formula  space group  theory  reflectivity at 450 nm [%]  reflectivity at 550 nm [%]  reflectivity at 633 nm [%]  reflectivity at 650 nm [%]
Pt2Zn11  I-43m  r2SCAN  67  65  67  67
Ir2PdZn6  P-31m, trigonal  r2SCAN  44  55  57  58
Ba2Au6ZnAl  R-3m, rhombohedral  r2SCAN  59  56  59  60
Pt4Ag  I4/mmm, tetragonal  r2SCAN  64  73  73  74
PuAu2Si2  I4/mmm, tetragonal  r2SCAN  48  49  48  49
BaCa2Zn4  Immm, orthorhombic  r2SCAN  62  69  72  72
Mg2Pt3Ga  R-3m, rhombohedral  r2SCAN  54  61  61  62
Zr5P2Te4  R-3m, rhombohedral  r²SCAN+rVV10  46  47  48  49